DFT results

cadmium diarsenide [I4_122, tetragonal] by r2SCAN => r2SCAN high-frequency relative permittivity 12.44; vs measured: electronic permittivity = 10 (high-frequency reflectivity)
ZnCu2GeTe2S2 [C2, monoclinic] by r2SCAN+rVV10 => K_0 70 GPa
Nb3V intermetallic [Fm-3m, cubic], (3 3 1) slab by r2SCAN => surface energy γ 2.43 J m-2
InAl7N8 [Cm] by r2SCAN+rVV10 => magnetic moment 0.00 μB per atom
zirconium tantalum nitride (ZrTaN) [P4/nmm, tetragonal], (0 0 1) slab by the study of adsorption in BEEF-vdW (on RPBE's structures) => standard deviation σ_BEEF of the binding energy of adsorbed CO 0.15 eV
Lu2Ir3Al intermetallic [P6_3/mmc, hexagonal] by r2SCAN => degree of current spin polarization (negative when minority-spin dominated) 0.00 %, lowest Drude plasma frequency in any crystal direction 2.68 eV, maximum plasma frequency over all directions 3.24 eV, ρλ product 23.2 10⁻¹⁶ Ω m², ρλ along the best axis 19.6 10⁻¹⁶ Ω m², ρλ figure of merit along the least favorable axis 25.6 10⁻¹⁶ Ω m²
fresnoite (TiBa2Si2O8) by HSE06 with spin-orbit coupling where it matters, over all directions => effective mass of electrons 3.95 m₀
Ta2ZnC [P63/mmc] by r2SCAN => modulus of rigidity 110 GPa, Young's modulus 277 GPa
holmium iron silicide (HoFe2Si2) [I4/mmm, tetragonal] by r2SCAN => D_calc 7.18 g/cm³, energy above the convex hull of competing phases -39 meV per atom, total DOS at the Fermi energy 0.28 per eV per atom
SrIr2Al9 [I41/amd] by r2SCAN, from the Fermi surface => direction-averaged plasma frequency 2.65 eV
iron gallium aluminum nitride (FeGa7Al24N32) [Cm, monoclinic] by r2SCAN (remark: the magnetic order is undecided) => maximum local magnetic moment 3.60 μ_B, μ_0M_s 0.09 T, E(lowest non-FM order) − E(FM) 0.0 meV per magnetic atom
AlB2-type ZrB2 [P6/mmm], (11-22) surface by r2SCAN => surface energy γ 3.07 J m-2
beta-magnesium arsenide, ISPIN = 1 by r2SCAN+rVV10 => E_f -0.76 eV per atom; vs measured: Mg3As2 (cubic, Ia-3): formation enthalpy = -421 kJ/mol
In7La24SbO48 [P1, triclinic], ISPIN = 1 by r2SCANh => theoretical band gap E_g 2.80 eV
yttrium nitride (Y4N3) [R-3m, rhombohedral] by PBEsol => magnetic moment 0.00 μB per atom
sodium dihydrogen phosphide [C2/c, monoclinic] by r2SCAN+rVV10 => magnetic moment 0.00 μB per atom